Computed values

We ran GGA-PBE on the (001) Ni3Pd2 surface [C2/m, monoclinic] (slab thickness = 10.9 Å) and found that its mean nearest-neighbour (NN) spacing is 2.491 angstrom, its z_max − z_min of the slab's atomic positions is 9.325 angstrom and its smallest interatomic separation is 2.439 angstrom. When the (100) VMnO4 surface [Pmn21, orthorhombic] (slab thickness = 8.6 Å) is calculated with GGA-PBE, the mean nearest-neighbour (NN) spacing is 1.762 angstrom, the z_max − z_min of the slab's atomic positions is 9.515 angstrom and the smallest interatomic separation is 1.595 angstrom. We ran GGA-PBEsol on a (11-20) film of LiGaS2 (about 8 Å thick (on the ordered crystal's own axes), with Se for the outermost S) and found that its mean nearest-neighbour (NN) spacing is 2.262 angstrom, its thickness between the outermost atoms is 6.897 angstrom and its nearest-neighbour distance from a substitution site to the rest of the slab is 2.237 angstrom. When the (11-20) alpha-NiS surface (slab thickness = 3.4 Å) is calculated with GGA-PBEsol, the mean nearest-neighbour (NN) spacing is 2.202 angstrom, the z_max − z_min of the slab's atomic positions is 2.061 angstrom and the smallest interatomic separation is 2.202 angstrom. When the (110) V2CaO6 surface [C2/m, monoclinic] (slab thickness = 6.8 Å) is calculated with GGA-PBEsol, the mean nearest-neighbour (NN) spacing is 1.752 angstrom, the z_max − z_min of the slab's atomic positions is 5.928 angstrom and the smallest interatomic separation is 1.638 angstrom. When the (110) surface of FeNiB2 [Amm2] (5.2 Å film) is calculated with GGA-PBEsol, the mean nearest-neighbour (NN) spacing is 1.923 angstrom, the z_max − z_min of the slab's atomic positions is 4.058 angstrom and the smallest interatomic separation is 1.782 angstrom. We ran LDA on the (11-20) Zn2AsBr surface [R3m, rhombohedral] (slab thickness = 6.1 Å) and found that its mean nearest-neighbour (NN) spacing is 2.356 angstrom, its z_max − z_min of the slab's atomic positions is 4.654 angstrom and its smallest interatomic separation is 2.297 angstrom. We ran GGA-PBE on the (11-20) Cd2CaAs2 surface [P-3m1, trigonal] (slab thickness = 6.7 Å) and found that its mean nearest-neighbour (NN) spacing is 2.769 angstrom, its z_max − z_min of the slab's atomic positions is 4.861 angstrom and its smallest interatomic separation is 2.715 angstrom. We ran GGA-PBE on the (010) Zn2Li3SbO6 surface [C2/m, monoclinic] (slab thickness = 13.7 Å) and found that its mean nearest-neighbour (NN) spacing is 2.035 angstrom, its z_max − z_min of the slab's atomic positions is 11.97 angstrom and its smallest interatomic separation is 1.930 angstrom. When a sheet of Ga2Al2Te2SeS is calculated with GGA-PBEsol, the mean nearest-neighbour (NN) spacing is 2.444 angstrom, the thickness between the outermost atoms is 5.250 angstrom, the lattice parameter a is 3.877 angstrom, the lattice parameter b is 6.641 angstrom, the mean interatomic distance between gallium and its 4 nearest neighbouring atoms is 2.525 angstrom and the mean interatomic distance between aluminum and its 4 nearest neighbouring atoms is 2.523 angstrom. We ran r²SCAN on the (100) CoIrGeSi surface [P21, monoclinic] (slab thickness = 13.8 Å) and found that its mean nearest-neighbour (NN) spacing is 2.312 angstrom, its z_max − z_min of the slab's atomic positions is 12.98 angstrom and its smallest interatomic separation is 2.239 angstrom. We ran GGA-PBEsol on the (110) AlCuNi surface [I4mm, tetragonal] (slab thickness = 8.2 Å) and found that its mean nearest-neighbour (NN) spacing is 2.412 angstrom, its z_max − z_min of the slab's atomic positions is 6.398 angstrom and its smallest interatomic separation is 2.343 angstrom. We ran GGA-PBEsol on the (110) NiCoB surface [Fmmm, orthorhombic] (slab thickness = 3.6 Å) and found that its mean nearest-neighbour (NN) spacing is 1.937 angstrom, its z_max − z_min of the slab's atomic positions is 2.511 angstrom and its smallest interatomic separation is 1.852 angstrom. When the (11-20) CoLiOSe surface [R3m, rhombohedral] (slab thickness = 9.4 Å) is calculated with GGA-PBEsol, the mean nearest-neighbour (NN) spacing is 1.982 angstrom, the z_max − z_min of the slab's atomic positions is 8.341 angstrom and the smallest interatomic separation is 1.813 angstrom. We ran GGA-PBE on the (100) surface of TiCuAl4 [P4/nmm] (8.1 Å film) and found that its mean nearest-neighbour (NN) spacing is 2.527 angstrom, its z_max − z_min of the slab's atomic positions is 6.454 angstrom and its smallest interatomic separation is 2.445 angstrom. When the (010) GeSiO4 surface [P21/c, monoclinic] (slab thickness = 6.6 Å) is calculated with GGA-PBE, the mean nearest-neighbour (NN) spacing is 1.774 angstrom, the z_max − z_min of the slab's atomic positions is 6.260 angstrom and the smallest interatomic separation is 1.716 angstrom.